Relaxed structures from a DFT study of the etch step *OH + *OH → *O + H2O(g) (H2O forming from OH and a neighbouring OH; once the site has reacted with 2 HF) on bare rutile TiO2(110)

They can include metastable forms and reference structures, such as a clean host or a free molecule. Learned potentials proposed many of the starting structures, and made any amorphous part.

A slab (F2H14O78Ti36), relaxed in r2SCAN+rVV10 with the first 54 atoms held:
130
Lattice="10.9719 0 0 3.3121 10.4601 0 0 0 22.5" pbc="T T F"
H 0.693 0.504 6
H 3.074 2.247 6
H 5.455 3.991 6
H 7.835 5.734 6
H 10.216 7.477 6
H 12.597 9.221 6
H 6.201 1.511 6.433
O 2.484 1.582 6.391
O 4.865 3.325 6.391
H 8.581 3.255 6.433
H 10.962 4.998 6.433
O 7.245 5.068 6.391
H 2.371 6.741 6.433
O 9.626 6.812 6.391
H 4.751 8.485 6.433
O 12.007 8.555 6.391
H 7.132 10.228 6.433
O 3.415 10.299 6.391
O 6.676 0.872 7.001
O 9.057 2.615 7.001
O 11.438 4.358 7.001
O 2.846 6.102 7.001
O 5.227 7.845 7.001
O 7.608 9.588 7.001
Ti 0 0 8.27
Ti 5.486 0 8.27
O 9.032 0.152 8.27
O 4.321 1.591 8.27
Ti 2.381 1.743 8.27
Ti 7.867 1.743 8.27
O 11.413 1.895 8.27
O 6.701 3.335 8.27
Ti 4.761 3.487 8.27
Ti 10.247 3.487 8.27
O 2.821 3.639 8.27
O 9.082 5.078 8.27
Ti 1.656 5.23 8.27
Ti 7.142 5.23 8.27
O 5.202 5.382 8.27
O 11.463 6.821 8.27
Ti 4.037 6.973 8.27
Ti 9.523 6.973 8.27
O 7.583 7.125 8.27
O 2.871 8.565 8.27
Ti 6.417 8.717 8.27
Ti 11.903 8.717 8.27
O 9.963 8.869 8.27
O 5.252 10.308 8.27
O 6.676 0.872 9.538
O 9.057 2.615 9.538
O 11.438 4.358 9.538
O 2.846 6.102 9.538
O 5.227 7.845 9.538
O 7.608 9.588 9.538
O 2.407 1.722 10.291
O 4.801 3.478 10.287
O 7.188 5.231 10.314
O 9.524 6.942 10.315
O 11.916 8.688 10.287
O 3.34 10.44 10.291
Ti 3.641 2.616 11.421
Ti 13.092 9.53 11.421
O 8.643 0.698 11.51
Ti 1.215 0.856 11.462
O 11.027 2.433 11.5
O 2.429 4.181 11.51
Ti 6.058 4.41 11.497
O 4.803 5.934 11.534
Ti 10.646 7.775 11.497
O 9.568 9.424 11.533
Ti 6.697 0.849 11.626
O 4.752 1.029 11.553
Ti 9.073 2.584 11.579
O 7.14 2.756 11.559
Ti 11.467 4.348 11.579
O 9.519 4.493 11.578
Ti 2.874 6.079 11.626
O 11.893 6.236 11.559
O 7.183 7.683 11.574
O 3.289 7.991 11.553
O 5.674 9.742 11.558
Ti 8.361 6.081 11.698
Ti 5.254 7.829 11.667
Ti 7.625 9.568 11.666
O 0.013 0.001 12.829
O 2.389 1.741 12.829
O 4.745 3.479 12.81
O 11.93 8.739 12.81
O 7.129 5.211 12.855
O 9.56 6.99 12.855
O 6.718 0.831 13.519
O 9.131 2.54 13.509
O 11.498 4.274 13.509
O 2.883 6.057 13.518
O 5.228 7.835 13.534
O 7.628 9.593 13.534
Ti 0.011 0.006 14.618
Ti 2.387 1.742 14.618
Ti 4.795 3.463 14.592
Ti 11.931 8.686 14.591
Ti 10.251 3.495 14.678
O 9.115 5.046 14.729
O 6.666 3.281 14.818
O 11.537 6.847 14.818
O 4.297 1.603 14.938
Ti 7.793 1.632 14.919
Ti 1.797 5.275 14.919
O 5.219 5.307 14.932
O 7.63 7.073 14.894
O 2.879 8.6 14.938
O 10.043 8.839 14.933
O 9.087 0.122 14.964
O 11.441 1.869 14.954
O 2.845 3.586 14.964
Ti 7.157 5.204 14.97
Ti 4.099 6.995 14.991
Ti 9.557 6.961 14.971
Ti 6.438 8.704 14.989
O 5.238 10.34 14.958
Ti 8.772 10.417 14.99
O 6.681 0.865 16.061
O 9.032 2.68 16.089
O 11.396 4.41 16.089
O 2.865 6.103 16.061
O 5.269 7.819 16.076
O 7.632 9.55 16.076
H 8.61 3.277 16.725
F 7.341 4.979 16.738
H 10.954 4.992 16.725
F 9.713 6.716 16.739

A slab (F2H14O78Ti36), relaxed in r2SCAN+rVV10 with the first 54 atoms held:
130
Lattice="10.9719 0 0 3.3121 10.4601 0 0 0 22.5" pbc="T T F"
H 0.693 0.504 6
H 3.074 2.247 6
H 5.455 3.991 6
H 7.835 5.734 6
H 10.216 7.477 6
H 12.597 9.221 6
H 6.201 1.511 6.433
O 2.484 1.582 6.391
O 4.865 3.325 6.391
H 8.581 3.255 6.433
H 10.962 4.998 6.433
O 7.245 5.068 6.391
H 2.371 6.741 6.433
O 9.626 6.812 6.391
H 4.751 8.485 6.433
O 12.007 8.555 6.391
H 7.132 10.228 6.433
O 3.415 10.299 6.391
O 6.676 0.872 7.001
O 9.057 2.615 7.001
O 11.438 4.358 7.001
O 2.846 6.102 7.001
O 5.227 7.845 7.001
O 7.608 9.588 7.001
Ti 0 0 8.27
Ti 5.486 0 8.27
O 9.032 0.152 8.27
O 4.321 1.591 8.27
Ti 2.381 1.743 8.27
Ti 7.867 1.743 8.27
O 11.413 1.895 8.27
O 6.701 3.335 8.27
Ti 4.761 3.487 8.27
Ti 10.247 3.487 8.27
O 2.821 3.639 8.27
O 9.082 5.078 8.27
Ti 1.656 5.23 8.27
Ti 7.142 5.23 8.27
O 5.202 5.382 8.27
O 11.463 6.821 8.27
Ti 4.037 6.973 8.27
Ti 9.523 6.973 8.27
O 7.583 7.125 8.27
O 2.871 8.565 8.27
Ti 6.417 8.717 8.27
Ti 11.903 8.717 8.27
O 9.963 8.869 8.27
O 5.252 10.308 8.27
O 6.676 0.872 9.538
O 9.057 2.615 9.538
O 11.438 4.358 9.538
O 2.846 6.102 9.538
O 5.227 7.845 9.538
O 7.608 9.588 9.538
O 2.392 1.714 10.284
O 4.804 3.483 10.288
O 7.162 5.217 10.311
O 9.53 6.947 10.286
O 11.944 8.714 10.286
O 3.337 10.441 10.308
Ti 3.596 2.594 11.362
Ti 10.732 7.844 11.363
O 8.637 0.706 11.53
O 4.752 1.023 11.55
O 11.023 2.451 11.521
O 2.419 4.185 11.514
O 4.799 5.926 11.544
O 11.887 6.246 11.541
O 7.19 7.678 11.549
O 9.574 9.421 11.521
Ti 1.161 0.817 11.566
Ti 6.687 0.852 11.621
Ti 9.072 2.581 11.57
O 7.137 2.76 11.564
Ti 6.019 4.386 11.567
Ti 11.462 4.352 11.572
O 9.512 4.504 11.552
Ti 8.312 6.048 11.562
Ti 2.865 6.086 11.623
O 3.293 7.981 11.57
Ti 13.18 9.601 11.574
O 5.687 9.734 11.572
Ti 5.254 7.827 11.667
Ti 7.622 9.57 11.657
O 2.407 1.76 12.809
O 4.746 3.477 12.812
O 7.158 5.223 12.848
O 9.554 6.991 12.808
O 11.899 8.705 12.816
O 3.329 10.456 12.841
O 6.707 0.835 13.519
O 9.121 2.569 13.513
O 11.459 4.336 13.517
O 2.859 6.053 13.527
O 5.248 7.81 13.533
O 7.652 9.568 13.531
Ti 2.394 1.73 14.588
Ti 4.786 3.461 14.593
Ti 9.556 6.944 14.588
Ti 11.924 8.711 14.597
Ti 10.27 3.466 14.67
O 6.679 3.298 14.841
O 9.143 5.082 14.817
O 9.051 0.106 14.918
O 4.311 1.606 14.923
Ti 7.782 1.638 14.91
O 11.462 1.89 14.915
Ti 1.786 5.291 14.934
O 5.235 5.314 14.94
O 11.473 6.83 14.915
O 7.661 7.081 14.934
O 2.85 8.557 14.909
O 5.281 10.344 14.898
O 2.857 3.587 14.969
Ti 7.164 5.207 15.015
Ti 4.103 6.99 14.985
Ti 6.448 8.701 14.983
O 10.018 8.809 14.956
Ti 8.779 10.403 14.991
Ti 3.34 10.437 15.097
O 6.686 0.863 16.06
O 9.057 2.655 16.084
O 11.421 4.355 16.101
O 2.878 6.087 16.07
O 5.255 7.839 16.068
O 7.62 9.566 16.079
H 8.667 3.232 16.755
F 7.33 5.017 16.787
H 11.698 3.876 16.887
F 3.349 10.457 16.857

A slab (F2H12O77Ti36), relaxed in r2SCAN+rVV10 with the first 54 atoms held:
127
Lattice="10.9719 0 0 3.3121 10.4601 0 0 0 25" pbc="T T F"
H 0.693 0.504 6
H 3.074 2.247 6
H 5.455 3.991 6
H 7.835 5.734 6
H 10.216 7.477 6
H 12.597 9.221 6
H 6.201 1.511 6.433
O 2.484 1.582 6.391
O 4.865 3.325 6.391
H 8.581 3.255 6.433
H 10.962 4.998 6.433
O 7.245 5.068 6.391
H 2.371 6.741 6.433
O 9.626 6.812 6.391
H 4.751 8.485 6.433
O 12.007 8.555 6.391
H 7.132 10.228 6.433
O 3.415 10.299 6.391
O 6.676 0.872 7.001
O 9.057 2.615 7.001
O 11.438 4.358 7.001
O 2.846 6.102 7.001
O 5.227 7.845 7.001
O 7.608 9.588 7.001
Ti 0 0 8.27
Ti 5.486 0 8.27
O 9.032 0.152 8.27
O 4.321 1.591 8.27
Ti 2.381 1.743 8.27
Ti 7.867 1.743 8.27
O 11.413 1.895 8.27
O 6.701 3.335 8.27
Ti 4.761 3.487 8.27
Ti 10.247 3.487 8.27
O 2.821 3.639 8.27
O 9.082 5.078 8.27
Ti 1.656 5.23 8.27
Ti 7.142 5.23 8.27
O 5.202 5.382 8.27
O 11.463 6.821 8.27
Ti 4.037 6.973 8.27
Ti 9.523 6.973 8.27
O 7.583 7.125 8.27
O 2.871 8.565 8.27
Ti 6.417 8.717 8.27
Ti 11.903 8.717 8.27
O 9.963 8.869 8.27
O 5.252 10.308 8.27
O 6.676 0.872 9.538
O 9.057 2.615 9.538
O 11.438 4.358 9.538
O 2.846 6.102 9.538
O 5.227 7.845 9.538
O 7.608 9.588 9.538
O 2.419 1.74 10.298
O 4.786 3.475 10.315
O 7.143 5.209 10.299
O 9.541 6.967 10.294
O 11.923 8.71 10.306
O 3.331 10.444 10.295
Ti 1.25 0.888 11.413
Ti 8.315 6.061 11.413
O 8.649 0.701 11.543
O 11.017 2.438 11.527
O 2.428 4.195 11.544
O 9.495 4.508 11.54
O 11.886 6.265 11.543
O 7.186 7.67 11.546
Ti 10.724 7.828 11.467
Ti 13.13 9.576 11.47
O 4.748 1.017 11.577
Ti 3.657 2.641 11.576
Ti 9.074 2.601 11.587
O 7.14 2.766 11.571
Ti 5.913 4.3 11.581
O 4.799 5.936 11.556
Ti 2.863 6.085 11.589
O 3.285 8 11.555
O 9.576 9.411 11.55
O 5.674 9.743 11.559
Ti 6.697 0.853 11.686
Ti 11.454 4.345 11.683
Ti 5.25 7.833 11.681
Ti 7.622 9.576 11.674
O 2.373 1.735 12.825
O 4.777 3.48 12.85
O 7.171 5.239 12.83
O 9.543 6.961 12.833
O 11.917 8.712 12.845
O 3.326 10.452 12.838
O 6.719 0.845 13.536
O 9.106 2.608 13.523
O 11.446 4.349 13.509
O 2.836 6.09 13.52
O 5.236 7.837 13.535
O 7.63 9.559 13.534
Ti 2.395 1.754 14.618
Ti 7.145 5.224 14.621
Ti 9.548 6.941 14.621
Ti 11.917 8.71 14.639
Ti 3.34 10.446 14.624
O 4.283 1.589 14.908
O 6.726 3.369 14.913
Ti 10.162 3.398 14.876
O 2.817 3.59 14.917
O 9.093 5.095 14.944
Ti 1.781 5.292 14.866
O 5.271 5.365 14.915
O 9.073 0.097 14.966
Ti 7.847 1.701 15.007
O 11.448 1.858 14.953
O 11.462 6.831 14.954
Ti 4.099 6.994 15.005
O 7.642 7.074 14.958
O 2.864 8.592 14.957
Ti 6.45 8.717 15.009
O 10.016 8.811 14.968
O 5.236 10.338 14.951
Ti 8.802 10.433 15.002
Ti 4.791 3.461 15.112
O 9.08 2.607 16.048
F 11.453 4.35 16.049
O 2.873 6.07 16.04
O 6.668 0.874 16.078
O 5.254 7.842 16.085
O 7.626 9.578 16.082
F 4.775 3.472 16.865

A slab (F2H12O77Ti36), relaxed in r2SCAN+rVV10 with the first 54 atoms held:
127
Lattice="10.9719 0 0 3.3121 10.4601 0 0 0 25" pbc="T T F"
H 0.693 0.504 6
H 3.074 2.247 6
H 5.455 3.991 6
H 7.835 5.734 6
H 10.216 7.477 6
H 12.597 9.221 6
H 6.201 1.511 6.433
O 2.484 1.582 6.391
O 4.865 3.325 6.391
H 8.581 3.255 6.433
H 10.962 4.998 6.433
O 7.245 5.068 6.391
H 2.371 6.741 6.433
O 9.626 6.812 6.391
H 4.751 8.485 6.433
O 12.007 8.555 6.391
H 7.132 10.228 6.433
O 3.415 10.299 6.391
O 6.676 0.872 7.001
O 9.057 2.615 7.001
O 11.438 4.358 7.001
O 2.846 6.102 7.001
O 5.227 7.845 7.001
O 7.608 9.588 7.001
Ti 0 0 8.27
Ti 5.486 0 8.27
O 9.032 0.152 8.27
O 4.321 1.591 8.27
Ti 2.381 1.743 8.27
Ti 7.867 1.743 8.27
O 11.413 1.895 8.27
O 6.701 3.335 8.27
Ti 4.761 3.487 8.27
Ti 10.247 3.487 8.27
O 2.821 3.639 8.27
O 9.082 5.078 8.27
Ti 1.656 5.23 8.27
Ti 7.142 5.23 8.27
O 5.202 5.382 8.27
O 11.463 6.821 8.27
Ti 4.037 6.973 8.27
Ti 9.523 6.973 8.27
O 7.583 7.125 8.27
O 2.871 8.565 8.27
Ti 6.417 8.717 8.27
Ti 11.903 8.717 8.27
O 9.963 8.869 8.27
O 5.252 10.308 8.27
O 6.676 0.872 9.538
O 9.057 2.615 9.538
O 11.438 4.358 9.538
O 2.846 6.102 9.538
O 5.227 7.845 9.538
O 7.608 9.588 9.538
O 2.403 1.729 10.306
O 4.784 3.473 10.295
O 7.173 5.231 10.299
O 9.541 6.966 10.314
O 11.909 8.699 10.299
O 3.334 10.446 10.295
Ti 6.008 4.379 11.417
Ti 13.079 9.547 11.417
O 8.642 0.704 11.541
Ti 1.203 0.854 11.467
O 11.018 2.431 11.53
Ti 3.605 2.606 11.467
O 2.44 4.185 11.531
O 4.805 5.927 11.54
O 4.742 1.033 11.562
Ti 9.069 2.603 11.585
O 7.133 2.775 11.553
O 9.5 4.5 11.558
Ti 2.858 6.091 11.585
Ti 8.415 6.133 11.577
O 11.899 6.256 11.559
O 7.179 7.677 11.564
Ti 10.669 7.794 11.577
O 3.286 7.992 11.552
O 9.57 9.428 11.564
O 5.668 9.745 11.563
Ti 6.694 0.859 11.682
Ti 11.457 4.343 11.689
Ti 5.247 7.831 11.683
Ti 7.621 9.577 11.68
O 2.39 1.745 12.841
O 4.776 3.48 12.838
O 7.141 5.214 12.83
O 9.541 6.963 12.846
O 11.934 8.723 12.83
O 3.327 10.454 12.837
O 6.701 0.877 13.536
O 9.098 2.599 13.523
O 11.47 4.324 13.511
O 2.86 6.066 13.522
O 5.225 7.83 13.536
O 7.613 9.592 13.534
Ti 2.385 1.751 14.636
Ti 4.79 3.473 14.624
Ti 7.166 5.23 14.621
Ti 11.911 8.702 14.621
Ti 3.328 10.439 14.624
O 6.685 3.354 14.948
Ti 10.157 3.397 14.867
O 9.068 5.067 14.908
Ti 1.781 5.298 14.868
O 11.489 6.839 14.909
O 7.596 7.062 14.919
O 2.87 8.595 14.947
O 10.032 8.846 14.919
O 9.078 0.102 14.956
O 4.3 1.623 14.96
Ti 7.844 1.699 15.013
O 11.454 1.863 14.961
O 2.851 3.599 14.961
O 5.248 5.332 14.956
Ti 4.099 6.989 15.013
Ti 6.445 8.72 15.004
O 5.24 10.346 14.961
Ti 8.802 10.442 15.003
Ti 9.545 6.957 15.114
O 9.08 2.608 16.048
F 11.441 4.366 16.04
O 2.858 6.087 16.048
O 6.68 0.856 16.086
O 5.253 7.845 16.086
O 7.638 9.56 16.076
F 9.55 6.948 16.868
